Q: What does r²SCAN's bands fitted to HSE06's (with spin-orbit coupling) give for K₂Sb₄S₇ [C2/c]?
A: The E_g of the adopted band structure in HSE06 with spin-orbit interaction is 2.06 eV.